ScRu3Sn2 in P-3m1
functional: DFT (r2SCAN)
states at the Fermi level per eV per atom of its element (Sc 3d): 0.20
states at the Fermi level per eV per atom of its element (Ru 4d): 0.38
states at the Fermi level per eV per atom of its element (Sn 5s): 0.023
states at the Fermi level per eV per atom of its element (Sn 5p): 0.11

MnPdVSe4 in Cm
functional: DFT (r2SCAN)
density: 6.17 g/cm³

Ni4Pt4Ga in I4/mmm
functional: DFT (r2SCAN)
states at Fermi level with spin-orbit coupling: 0.76 per eV per atom

CaCu3P2 in C2/m
functional: DFT (r2SCAN)
mean Bader basin volume (Ca): 12.9 Å³
mean Bader basin volume (Cu): 12.4 Å³
mean Bader basin volume (P): 20.0 Å³